With HSE06+D3, we obtain for Ga2As2HBr [P3m1] a net magnetic moment μ of 0.00 Bohr magnetons per atom.
Calculations on Hf6MoN7 [R-3] with r2SCAN yield a net magnetic moment μ of 0.00 Bohr magnetons per atom.
Calculations on Po5Te4I [I4/mmm] with r2SCAN+rVV10 yield a net magnetic moment μ of 0.00 Bohr magnetons per atom.
With r2SCAN, we obtain for strontium dithionate (SrS2O6) [R-3] a net magnetic moment μ of 0.00 Bohr magnetons per atom.
Calculations on Ti2V2O9 [C2/c] with r2SCAN yield a net magnetic moment μ of 0.00 Bohr magnetons per atom.
With r2SCAN, we obtain for PtVB5P6O26 [Pnc2] a net magnetic moment μ of 0.00 Bohr magnetons per atom.
With HSE06+D3, we obtain for Ga6W7(PO4)6Te14 [P3] a net magnetic moment μ of 0.00 Bohr magnetons per atom.
With r2SCAN, we obtain for Mg2PdH4 [C2/c] a net magnetic moment μ of 0.00 Bohr magnetons per atom.